We ran PBEsol on face-centered cubic Sm and found that its PBEsol band gap excluding f states (at the Hubbard-I valence) is 0.0 eV.